DFT results

paraelectric NbLiO3 by DFT (PBE) => orientationally averaged effective hole mass (harmonic average) 1.837 m_e
TiSnPb2O6 (Pm) by WC => orientationally averaged effective hole mass (harmonic average) 0.590 m_e
ordered BaZr0.5Ti0.5O3 (Pmm2) by mBJ (remark: doubtful) => orientationally averaged effective hole mass (harmonic average) 1.624 m_e
ordered MgTe0.75Se0.25 (P-43m) by DFT (PBEsol) => orientationally averaged effective hole mass (harmonic average) 0.416 m_e
Ge4SSe3 (P21) by rev-vdW-DF2 => orientationally averaged effective hole mass (harmonic average) 0.427 m_e
ordered In0.5Ga0.5AlO3 (R3), -3.6% isotropic strain within the (0001) plane by DFT (PBE) => orientationally averaged effective hole mass (harmonic average) 2.123 m_e
Ga2Sc2YN5 (R-3m) by WC => orientationally averaged effective hole mass (harmonic average) 0.630 m_e
ordered W0.75Mo0.25SeTe (Pm), +1.2% strain applied along the [100] axis by rev-vdW-DF2 => orientationally averaged effective hole mass (harmonic average) 1.276 m_e, strain energy 1.396 meV atom⁻¹, σ (uniaxial, tension positive) 1.647 GPa